First-principles data

formula, space group, case, method, result
CdIn2GeSbAs3, Cm, +1.5% uniaxial deformation along [010], PBEsol, cell volume per atom 28.2 Å³/atom
Y3Co2Ga, P4/mmm, -, LDA, mean density of states in a window of roughly ±0.2 eV centred on EF 0.703 states/eV per atom; maximum local spin moment 0.290 μB